Q: What does vdW-DF2 give for Pt3RhCu2Al6 [I4mm]?
A: The density of states within about 0.4 eV of the Fermi level is 0.358 states/eV per atom.

Q: What does LDA+SOC give for Ru3Rh2Pt [P3m1]?
A: The density of states within about 0.2 eV of the Fermi level is 1.136 states/eV per atom.

Task: estimate the RS-DDH result for SrBaNI [P-3m1].
Answer: theoretical band gap 2.26 eV

Task: estimate the WC result for GaAlBi2 [R3m].
Answer: density of states within about 0.2 eV of the Fermi level 0.048 states/eV per atom

Q: What does r²SCAN give for MgCdSi2As4 [I-4] (+2.4% uniaxial strain along [110])?
A: The theoretical band gap is 1.43 eV.

Task: estimate the BLYP result for Ca2NiAuN [P4/mmm].
Answer: volume 19.1 Å³ per atom

Q: What does rVV10 give for WNbS4 [P-6m2]?
A: The lowest optical phonon at the zone centre (negative if imaginary) is 23.34 cm⁻¹.

Task: estimate the r²SCAN result for SrMgPdSi2 [I-4m2].
Answer: volume 19.8 Å³ per atom